Calculated properties

crystal; symmetry; system; theory; remark; result
m-HfO2; -; nearest-neighbor Zr_{Hf}–V_{O} pair, charge +1, spin 1/2, on the O site with 3 Hf at a mean 2.08 Å, about C1 symmetry, nucleus: Hf with 6 O at 2.03 to 2.16 Å, 4.1 Å from the atom with the most spin; DD-PBE0 on HSE06 geometries; -; net spin within the atom's Voronoi cell 0.169 electrons
4H-SiC; P63mc, No. 186; nearest-neighbor C_{Si}–S_{C} pair, 4H polytype, charge +1, spin 1/2, on the hexagonal site of C and the quasi-cubic site of Si, about Cs symmetry, nucleus: C with 1 C at 1.56 Å and 3 Si at 1.89 to 1.96 Å, 1.56 Å from the atom with the most spin, mean of 2 alike; r2SCAN on HSE06 geometries; -; net spin within the atom's Voronoi cell 0.008 electrons
LiF(100); -; ligand transfer F* + Al(NMe2)3 → NMe2* + AlF(NMe2)2, which hands NMe2 to a top Li atom (originally bonded to 5 F), periodic surface cell, 1.18 nm² in area; ωB97M-V//r2SCAN+rVV10; "r2SCAN+rVV10 missed its lab check on barriers; a higher saddle may lie on the way; a lower path may exist; a surface atom is also pulled from its site; the product has a lower form; the saddle may be that of another motion"; overall barrier including desorption (largest rise from any state to a later one) 4.17 eV
initially bare InP(110), after adsorbing 4.1 I per nm²; -; removal of one surface atom as InI(g), 1.47 nm² cell; rev-vdW-DF2//r2SCAN+rVV10; "not checked against measurements; a rebuilt layer, which a real surface needn't reach; an upper bound"; energy required for removal at the least strongly held site found, any ligands being taken from the surface 2.52 eV
HfB2; P6/mmm, No. 191; N_{i} defect, P_NH3 = P_H2 = 1 bar, solid solution only, compounds not considered; r2SCAN; not checked against measurements; "log10 of the equilibrium concentration of dissolved N in atoms per host atom at 100 °C -57.6; log10 of the equilibrium concentration of dissolved N in atoms per host atom at 400 °C -31.3; log10 of the equilibrium concentration of dissolved N in atoms per host atom at 800 °C -18.9"
near-interface hydrogen interstitial in a-Al2O3/ML-MoS2; -; d = 5.7 Å from interface 2 into a-Al2O3, bonding: 1 O (q = +1), 2 Al (q = -1); TASK; "one site in one model; shallow levels aren't counted; its depth differs with its charge"; stable charge state across the band gap of monolayer MoS2 1 e
PtAl2; Fm-3m, No. 225; interstitial B diffusion, kick-out configuration with B in place of Pt at the energy minimum, taken at the highest saddle for 3D migration, with 2 Al and 2 Pt around B; r2SCAN; -; "shortest boron-aluminum distance 2.00 Å; shortest boron-platinum distance 2.00 Å; separation of the boron atom from the closest ideal B-neighboring aluminum lattice site 1.48 Å; B jump distance 1.74 Å"
gaseous YCl3(AsH3); -; name: (arsine)trichloroyttrium; G0W0@ωB97X-D3(BJ)//ωB97X-D3(BJ); not checked against measurements; "ionization energy of occupied level 7, counted from the highest, degenerate levels grouped 22.4 eV; ionization energy of occupied level 8, counted from the highest, degenerate levels grouped 23.6 eV; ionization energy of occupied level 9, counted from the highest, degenerate levels grouped 23.8 eV; ionization energy of occupied level 10, counted from the highest, degenerate levels grouped 33.3 eV"
amorphous oxide of Ga and Zn in the atomic ratio 5:1; -; O atom (neighbours Ga at 1.83 Å (which has 4 O), Zn at 1.91 Å (4 O), Ga at 1.91 Å (5 O)), quenched structure 3, no defects; LAK ΔSCF on r2SCAN geometries; "not checked against measurements; a learned potential made the glass"; XPS chemical shift ΔEb of the O 1s level relative to its mean in the defect-free film -0.30 eV
α-AlF3(01-12) at its fivefold site; -; ligand transfer F* + SiHCl(CH3)2 → H* + SiFCl(CH3)2, which hands H to a top Al atom (originally bonded to 5 F), 1.92 nm² cell; r2SCAN+rVV10; -; "ZPE(TS) − ZPE(adsorbed state) -0.02 eV; difference in zero-point vibrational energy between the transition state and the separated reactants 0.02 eV; zero-point correction to the adsorption energy before reaction 0.05 eV; zero-point vibrational energy correction to the overall reaction energy, separated reactants to separated products -0.01 eV"
H-terminated C(001)-2×1 diamond; -; reaction SiH3(g) + H* → SiH4(g) (abstraction by a radical) at a surface C atom, slab model with a 1.01 nm² lateral cell; HSE06-D3(BJ)//r2SCAN+rVV10; not checked against measurements; "pre-reaction adsorption energy, negative when bound -0.22 eV; ΔE_rxn from the separated reactants to the separated products 0.65 eV; ΔE_rxn from the separated reactants to the adsorbed products, prior to desorption 0.38 eV; desorption energy of the gaseous product 0.27 eV"
gaseous Te(tBu)Cl; -; name: (tert-butyl)chlorotellurium; ωB97M-V//ωB97X-D3(BJ); -; "Te 5p AO contribution to the ionized MO (vertical ionization) 87 %; Cl 3p AO contribution to the ionized MO (vertical ionization) 10 %; RMS radius of the orbital vacated by vertical ionization 1.8 Å"